DFT results

DFT-HSE06 run on V5Al4 (I4/mmm), (110) surface, 18.4 Å film finished: density of states within about 0.2 eV of the Fermi level = 0.439 states/eV per atom
SCAN+rVV10 run on Sr2CaAg6 (P6/mmm, hexagonal), (10-10) surface, 7.1 Å thick finished: density of states within about 0.2 eV of the Fermi level = 0.312 states/eV per atom
SG4 run on Hf2Te3 (P2_1/m, monoclinic), (100) surface, 13.9 Å thick (remark: doubtful) finished: density of states within about 0.2 eV of the Fermi level = 0.319 states/eV per atom
DFT-r2SCAN run on AuIn (P63/mmc), (10-10) surface, 14.9 Å film (remark: doubtful) finished: density of states within about 0.2 eV of the Fermi level = 0.374 states/eV per atom
DFT-HSE06 run on YPdGa (Pnma, orthorhombic), (001) surface, 7.5 Å thick finished: density of states within about 0.2 eV of the Fermi level = 0.563 states/eV per atom
DFT-r2SCAN run on SrLa3Zn2 (P4/mmm, tetragonal), (101) surface, 10.9 Å thick finished: density of states within about 0.2 eV of the Fermi level = 1.206 states/eV per atom
SCAN+rVV10 run on MoIr (P4/mmm, tetragonal), (110) surface, 5.8 Å thick finished: density of states within about 0.2 eV of the Fermi level = 0.968 states/eV per atom
DFT-HSE06 run on Sc4GeS3, (100) thin film, thickness of about 8 Å, with substitution of the outermost Sc by In finished: density of states within about 0.2 eV of the Fermi level = 0.186 states/eV per atom
DFT-r2SCAN run on IrNi3B2 (C2/m, monoclinic), (001) surface, 12.0 Å thick finished: density of states within about 0.2 eV of the Fermi level = 0.549 states/eV per atom
BEEF-vdW run on Nd2Ni2Al (Immm, orthorhombic) finished: density of states within about 0.2 eV of the Fermi level = 1.793 states/eV per atom, spin polarisation near the Fermi level = 59.33 %, largest spin moment on one atom = 3.168 μB
OFR2 run on Sc2RuNi (Fm-3m, cubic) finished: density of states within about 0.2 eV of the Fermi level = 0.428 states/eV per atom, mean Fermi velocity = 4.325 10⁵ m/s
rev-vdW-DF2 run on MoAs2 (C2/m, monoclinic), (010) surface, 9.8 Å thick finished: density of states within about 0.2 eV of the Fermi level = 0.558 states/eV per atom
DFT-r2SCAN run on BaPt4Si4 (I4/m, tetragonal) finished: density of states within about 0.2 eV of the Fermi level = 0.237 states/eV per atom
HSE12s run on NbMo6 (R-3, rhombohedral), (10-10) surface, 6.8 Å thick finished: density of states within about 0.2 eV of the Fermi level = 0.824 states/eV per atom
SCAN+rVV10 run on AuAg2S2 (I4/mmm, tetragonal), (101) surface, 7.2 Å thick finished: density of states within about 0.2 eV of the Fermi level = 0.505 states/eV per atom
DFT-r2SCAN run on V6Mo (C2/m, monoclinic) finished: density of states within about 0.2 eV of the Fermi level = 1.415 states/eV per atom
N12 run on RaWF6 (R-3m, rhombohedral), (11-20) surface, 3.8 Å thick finished: density of states within about 0.2 eV of the Fermi level = 1.995 states/eV per atom
DFT-HSE06 run on IrRhZnSn, (110) thin film, thickness of about 9 Å, with substitution of the outermost Ir by Ru (remark: doubtful) finished: density of states within about 0.2 eV of the Fermi level = 0.331 states/eV per atom
DFT-r2SCAN run on Pd6Ag2B (Fm-3m, cubic), (111) surface, 4.6 Å thick (remark: doubtful) finished: density of states within about 0.2 eV of the Fermi level = 0.469 states/eV per atom
DFT-HSE06 run on Ir3Ni (I4/mmm, tetragonal), (100) surface, 5.6 Å thick finished: density of states within about 0.2 eV of the Fermi level = 0.828 states/eV per atom
DFT-HSE06 run on Ag3In (P6_3/mmc, hexagonal) finished: density of states within about 0.2 eV of the Fermi level = 0.263 states/eV per atom
DFT-r2SCAN run on Ta7Ir6 (R-3m, rhombohedral), (10-11) surface, 8.9 Å thick finished: density of states within about 0.2 eV of the Fermi level = 0.919 states/eV per atom
r2SCAN+SOC run on Cu3Au-type TiPt3, (311) surface, 5.9 Å thick finished: density of states within about 0.2 eV of the Fermi level = 0.742 states/eV per atom
DFT (LDA) run on TiNb (Pm-3m), (110) surface, 18.2 Å film finished: density of states within about 0.2 eV of the Fermi level = 1.768 states/eV per atom